Computed values

Calculations on a Hf atom (in C9H23HfN3; bonded to 3 N, and to 2 O of the surface) of the adsorbed product of the step O-Hf(NEtMe)3* + H → O-Hf(NEtMe)2(NMeCHMe)* + H2 (earlier: Hf(NEtMe)4 binds at O-H and loses NEtMe as HNEtMe) on hydroxylated α-cristobalite SiO₂(101) (single silanols, 4.9 OH/nm²) (adsorbate coverage of 0.61 per nm²) with r²SCAN ΔSCF on r²SCAN+rVV10 geometries (remark: not checked against measurements; the product may have lower forms; less sure for a transition metal in a compound) yield a core-level Hf 4f7/2 binding-energy shift (relative to Hf bonded to 4 N in gaseous Hf(NEtMe)4) of 0.48 eV, an initial-state part of the Hf 4f7/2 shift (relative to Hf bonded to 4 N in gaseous Hf(NEtMe)4) of 1.20 eV and a final-state (screening) part of the Hf 4f7/2 shift (relative to Hf bonded to 4 N in gaseous Hf(NEtMe)4) of -0.72 eV.
With r²SCAN-D4/SMD//B3LYP-D4, we obtain for the aqueous Sn(OH)₃-OSn(OH)₃ + HF reaction (Sn–O cleavage, SnO₂ cluster model) (1 further explicit water, etchant at 1 mol/L, a path on which the metal first binds the new group) (remark: this method missed its lab check; the change with temperature is unreliable; the metal has fewer neighbors than in many solids, so may react far more easily than its film; the metal may hold too few waters; ωB97M-V's barriers on metals are below measured ones; forms with a further bridge, which can be much lower, were left out) a log10 of the Eyring rate per bond in s⁻¹ (80 °C, 1 mol/L of etchant) of 4.7.
With r²SCAN-D4//ωB97X-D3(BJ), we obtain for the gas-phase ion-pair formation e⁻ + Ni(MeCp)(allyl) → Ni(allyl)⁺ + MeCp⁻ + e⁻ (remark: not checked against measurements) a thermochemical threshold energy at 0 K of 9.26 eV.
With CCSD(T)//ωB97X-D3(BJ), we obtain for the gas-phase conversion of ZrCl₄ to Zr(OOH)Cl₃ via protonolysis by H₂O₂ with release of HCl (remark: the same calculation in ωB97M-V missed its lab check on activation energies; the saddle lies below the separated products; its basis overbinds saddles with such heavy atoms, so the barrier is probably too low) an activation enthalpy at 298 K (from separated reactants, singlet path) of -8.1 kJ/mol.
Calculations on MgCp2 adsorbed on bare TiN(100) (coverage 0.86 per nm², intact) with r²SCAN+rVV10 (remark: this method missed its lab check; the program warned about an electronic state) yield an adsorption energy (negative if bound) of -0.82 eV.
Calculations on gaseous NMe (name: methylnitrogen) with r²SCAN-D4//ωB97X-D3(BJ) (remark: not checked against measurements) yield a vertical ionization energy of 11.05 eV and an adiabatic ionization energy (the cation is rearranged) of 7.64 eV.
With transition-state theory on HSE06-D3(BJ)//r²SCAN+rVV10, we obtain for MoO2Br2 adsorbed on a full inhibitor layer of acetic acid (bound by AcOH + NH2* → C2H3O2* + NH3; 4.3 per nm²) on amorphous Si3N4 with 4.3 NH2 and 4.3 NH per nm² (1.16 nm² cell, gas at 10 Pa) (remark: not checked against measurements; one patch of a glass that a learned potential made; the slab has a lower form; with estimated vibrations) a log10 of the equilibrium fractional coverage by the intact molecule, ignoring reactions (400 °C) of -5.0.
With PBEsol, we obtain for polar orthorhombic (Pca21) Hf0.5Zr0.5O2 with Sr on 6.25% of the cation sites and compensating vacancies on 3.12% of the O sites ((111) film at 0% biaxial strain, one quasi-random Hf15Zr15Sr2O62 cell, single domain, axis 1 the long one and 3 along the polarization as counted from fluorite) (remark: not checked against measurements) an elastic constant C11 of 341 GPa, an elastic constant C22 of 338 GPa, an elastic constant C33 of 343 GPa, an elastic constant C23 of 115 GPa, an elastic constant C13 of 112 GPa and an elastic constant C12 of 136 GPa.
Calculations on the reaction GeH4(g) → GeH3* + H* (dissociative adsorption) at two bonded surface atoms (bare Ge and bare Ge) on hydrogen-passivated silicon (110) surface outside the reaction site (lateral cell area of 1.25 nm²) with HSE06-D3(BJ)//r²SCAN+rVV10 with a CCSD(T) cluster correction (remark: r2SCAN+rVV10 missed its lab check on barriers) yield an activation barrier (from the adsorbed state) of 0.88 eV, a transition-state energy (relative to the separated reactants) of 0.54 eV, a reverse barrier of 2.53 eV and an overall barrier (largest rise from any state to a later one) of 0.88 eV.
Calculations on MoAl₅ in P6₃22 with rev-vdW-DF2 yield a harmonic enthalpy of formation at 298 K of -0.228 eV/atom.
Calculations on the gas-phase dissociation TiCp(OMe)2⁻ → TiCp(OMe) + OCH3⁻ with ωB97M-V//ωB97X-D3(BJ) (remark: not checked against measurements; a ground state's spin is unsure; more diffuse functions might bind the anion more; the ion is at best metastable) yield a dissociation energy at 0 K of 2.83 eV.
With harmonic transition-state theory on rev-vdW-DF2, we obtain for breakdown of C₂H₅ already adsorbed on tungsten (110) into CH₃* and CH₂* (remark: this method missed its lab check on barriers) a log10 of the forward rate constant in s⁻¹ (200 °C) of 2.4, a log10 of the forward rate constant in s⁻¹ (300 °C) of 4.4, a log10 of the forward rate constant in s⁻¹ (400 °C) of 5.9 and a log10 of the backward rate constant in s⁻¹ (300 °C, per site at unit coverages) of -2.3.
Calculations on the aqueous [Ta(C₂H₄O₂)(OH)₃(H₂O)] complex (distorted octahedral, singlet, ligand bound by 2 alcohol O; ligand, in any protonation state: ethylene glycol) with B3LYP-D4/C-PCM with no outer waters yield a highest harmonic wavenumber of 3833 cm-1.
With ωB97M-V//ωB97X-D3(BJ), we obtain for the reaction ReOF₅⁺(g) → ReOF₄(g) + F⁺(g) (remark: not checked against measurements) a dissociation energy at 0 K of 7.12 eV.
Calculations on an In atom (bonded to 5 O; to 6 O without the defect; 2.74 Å from the defect) at interstitial H (charge +1; as a hydroxyl; nearest metals In at 2.5 Å, In at 2.6 Å, In at 2.7 Å, In at 2.7 Å and In at 2.7 Å) in a-In₂O₃ with HSE06 on r²SCAN geometries (remark: such values missed their lab check, which had only other elements; a learned potential made the glass) yield a quadrupole coupling C_Q of ¹¹⁵In of 390 MHz.
With r²SCAN+rVV10, we obtain for a freestanding (111)-oriented HfO₂ thin film 5 cation layers thick, cut from the ferroelectric orthorhombic Pca2_1 phase (in-plane lattice biaxially strained by -1.5%, c is the polar axis, negative face decorated with H⁺ and positive face with OH⁻, each at 1 per 44 Å²) (remark: not checked against measurements; sensitive to the arrangement of H) a vacuum level at the polarization's positive face minus that at its negative face of 0.31 eV and a change in ionisation energy from the bare film (from the bulk band edge, mean of both faces) of -0.69 eV.
With PBEsol (partly with r²SCAN force constants) + T-matrix, we obtain for substitutional Zn (Zn_Si) in c-silicon (charge q = 0, 2S = 2) (remark: not checked against measurements; leaves out scattering by the defect's spin or reorientation; rough, as its electronic state depends on the k-points) a resonant phonon-scattering frequency of 2.6 THz.
With r²SCAN+rVV10, we obtain for wurtzite-type GaN with calcium substituted on 8.33% and zirconium on 8.33% of the cation sites ((0001) film, 0% biaxial strain, one Ga₄₀Ca₄Zr₄N₄₈ SQS) a mean Bader charge of Ga of 1.65 e, a mean Bader charge of Ca of 1.46 e, a mean Bader charge of Zr of 2.31 e and a mean Bader charge of N of -1.68 e.
Calculations on an O atom (bonded to 1 Ga and 2 Zn; 3.62 Å from the defect) at interstitial H (charge -1; as H on metal; nearest metals Zn at 1.6 Å, In at 2.5 Å, Zn at 2.7 Å, Zn at 3.0 Å and In at 3.1 Å) in amorphous InGaZnO4 of low density (4.75 g/cm³) with LAK on r²SCAN geometries (remark: such values missed their lab check; a learned potential made the glass; usually not the lowest form at this charge; includes a lasting rearrangement of the glass) yield a quadrupole coupling C_Q of ¹⁷O of 3.61 MHz.
With r2SCAN, we obtain for ZrO₂ with the antipolar Pbca structure (at its own relaxed lattice constants) a shortest edge of the pseudocubic cell of 5.045 Å, a middle edge of the pseudocubic cell of 5.098 Å and a longest edge of the pseudocubic cell of 5.270 Å.
Calculations on 3-hexyne adsorbed on bare Ru(0001) (molecularly adsorbed at 0.99 per nm²) with vdW-DF2 (remark: the same calculation in r2SCAN+rVV10 missed its lab check) yield an adsorption energy (negative if bound) of -1.78 eV.
With ωB97X-D3(BJ), we obtain for gaseous PN⁺ (doublet, cation of: phosphorus mononitride) a P-N distance of 1.468 Å.
With ωB97X-D3(BJ), we obtain for gaseous IrCp(CO)(py)⁻ (doublet, anion of: carbonyl(cyclopentadienyl)(pyridine)iridium) a zero-point energy of 4.884 eV.
Calculations on CH₃NH* on Al/Co-terminated CoAl(110) with RPBE//rev-vdW-DF2 (remark: the same calculation in rev-vdW-DF2 missed its lab check) yield a formation energy (against CH4(g), NH3(g) and H2(g)) of 1.15 eV.